Task: estimate the DFT (r2SCAN) result for BaTiAs2 (P6_3/mmc, hexagonal) (+3.6% biaxial strain parallel to (0001), zero out-of-plane strain) (remark: without LO-TO splitting).
Answer: top optical phonon 231 cm-1

Q: What does PET-OMat-S (machine-learned potential) give for LaIrZn (P-6m2, hexagonal) (remark: without LO-TO splitting)?
A: The top optical phonon is 215 cm-1.

Q: What does hybrid DFT (HSE06) give for ZnTlAlSe3Te (P1, triclinic) (-1.5% biaxial strain parallel to (001), zero out-of-plane strain) (remark: without LO-TO splitting)?
A: The top optical phonon is 363 cm-1.

Q: What does PET-OMat-S (machine-learned potential) give for MgZr3Pt2AgAl2 (Amm2, orthorhombic) (remark: without LO-TO splitting)?
A: The top optical phonon is 310 cm-1.

Task: estimate the hybrid DFT (HSE06) result for Sc2ZnAl (P4/mmm, tetragonal) ((110)-plane biaxial strain: +3%) (remark: without LO-TO splitting).
Answer: top optical phonon 268 cm-1

Task: estimate the PET-MAD-S 1.6 (machine-learned potential) result for InAl3As2Sb2 (R3m, rhombohedral) (remark: without LO-TO splitting).
Answer: top optical phonon 367 cm-1

Q: What does DFT-PBEsol give for GaAl3N3P (Amm2, orthorhombic) (remark: without LO-TO splitting)?
A: The top optical phonon is 601 cm-1.

Task: estimate the DFT-PBEsol result for ordered Mg0.5Cd0.5Se (P4/mmm, tetragonal) (remark: without LO-TO splitting).
Answer: top optical phonon 181 cm-1

Q: What does DFT-PBEsol give for Cu2HgSiSeTe3 (Cm, monoclinic) (-3.6% axial strain along [100] at fixed cross-section) (remark: without LO-TO splitting)?
A: The top optical phonon is 385 cm-1.

Task: estimate the DFT-PBEsol result for Ba6S5Te (C2/m, monoclinic) (remark: without LO-TO splitting).
Answer: top optical phonon 216 cm-1

Task: estimate the DFT (LDA) result for Pb4SSe2Te (R3m) (remark: without LO-TO splitting).
Answer: top optical phonon 200 cm-1

Q: What does DFT-PBEsol give for Ca2AuN (R3m, rhombohedral) (remark: without LO-TO splitting)?
A: The top optical phonon is 404 cm-1.

Task: estimate the DFT (r2SCAN) result for Ta2NbWRu2 (Cmmm, orthorhombic) (-3% strain applied along the [001] axis) (remark: without LO-TO splitting).
Answer: top optical phonon 244 cm-1

Task: estimate the DFT-PBEsol result for LaAu2AgGa2 (P-3m1, trigonal) (remark: without LO-TO splitting).
Answer: top optical phonon 184 cm-1

Q: What does SevenNet-l3i5 (machine-learned potential) give for Ga4PAsSb2 (Pmm2) (remark: without LO-TO splitting)?
A: The top optical phonon is 316 cm-1.

Task: estimate the DFT-PBEsol result for PdNi2Al (P4/mmm, tetragonal) (remark: without LO-TO splitting).
Answer: top optical phonon 310 cm-1

Q: What does DFT (r2SCAN) give for CaGeO3 perovskite (Pnma, orthorhombic) (+0.5% strain applied along the [001] axis) (remark: without LO-TO splitting)?
A: The top optical phonon is 792 cm-1.

Task: estimate the hybrid DFT (HSE06) result for ordered PbSi0.5Ge1.5 (Cm, monoclinic) (remark: without LO-TO splitting).
Answer: top optical phonon 372 cm-1

Task: estimate the hybrid DFT (HSE06) result for ZrGe (Cmcm, orthorhombic) ((001)-plane biaxial strain: -3%) (remark: without LO-TO splitting).
Answer: top optical phonon 272 cm-1

Q: What does PET-OMAD-S (machine-learned potential) give for TaAu (Pmmn, orthorhombic) (remark: without LO-TO splitting)?
A: The top optical phonon is 157 cm-1.

Q: What does PET-OMat-S (machine-learned potential) give for YZr4O9 (P1) (at 7.5 GPa) (remark: without LO-TO splitting)?
A: The top optical phonon is 622 cm-1.

Q: What does DFT-PBEsol give for rhombohedral perovskite LaGaO3 (-2% strain applied along the [0001] axis) (remark: without LO-TO splitting)?
A: The top optical phonon is 703 cm-1.

Q: What does DFT (r2SCAN) give for AlPd2Cu (Fm-3m, cubic) (remark: without LO-TO splitting)?
A: The top optical phonon is 267 cm-1.

Q: What does PET-MAD-S 1.6 (machine-learned potential) give for BaSr3AsGe3 (Pmm2) (remark: without LO-TO splitting)?
A: The top optical phonon is 183 cm-1.

Q: What does hybrid DFT (HSE06) give for γ-TiCu (P4/nmm) (-1.2% biaxial strain in the (100) plane) (remark: without LO-TO splitting)?
A: The top optical phonon is 326 cm-1.

Q: What does DFT-PBEsol give for CaGe4O9 (C2, monoclinic) ((010)-plane biaxial strain: +0.5%) (remark: without LO-TO splitting)?
A: The top optical phonon is 861 cm-1.

Q: What does PET-OMat-S (machine-learned potential) give for ordered MgS0.25Te0.75 (Amm2, orthorhombic) (remark: without LO-TO splitting)?
A: The top optical phonon is 294 cm-1.

Q: What does DFT-PBEsol give for CsRbGe2F6 (Pm, monoclinic) (remark: without LO-TO splitting)?
A: The top optical phonon is 540 cm-1.

Q: What does HSE12 give for KLi2Sb (Fm-3m, cubic) (remark: without LO-TO splitting)?
A: The top optical phonon is 250 cm-1.

Q: What does r2SCAN+D3(BJ) give for Lu2S2BrI (Pmm2, orthorhombic) (remark: without LO-TO splitting)?
A: The top optical phonon is 329 cm-1.

Q: What does DFT (r2SCAN) give for GaIn2AlN4 (Cmmm) (on the lattice of ScIn2AlN4) (remark: without LO-TO splitting)?
A: The top optical phonon is 637 cm-1.

Task: estimate the PET-OMat-S (machine-learned potential) result for LaPdSi (I41md) (+0.75% uniaxial strain along [110]) (remark: without LO-TO splitting).
Answer: top optical phonon 293 cm-1